At the DFT-r2SCAN level, rubidium potassium iodide (Rb3KI8) [Cm, monoclinic] shows an E<sub>form</sub> of -1.31 eV/atom. At the PET-OMAD-S (machine-learned potential) level, PbGe5 [P-4m2] shows an E<sub>form</sub> of 0.12 eV/atom.